DFT results

According to r²SCAN, monoclinic FePdF₅ in C2/c has a largest atomic magnetic moment of 3.92 μ_B and a net magnetization of 0.00 T.